Calculated properties

Compound  Symmetry  Functional  Average atomic basin volume of lanthanum from Bader analysis [Å^3]  Average atomic basin volume of rhodium from Bader analysis [Å^3]  Average atomic basin volume of copper from Bader analysis [Å^3]  Average atomic basin volume of silicon from Bader analysis [Å^3]
La2Rh3CuSi4  P-4m2  r²SCAN  20.1  20.5  14.3  14.9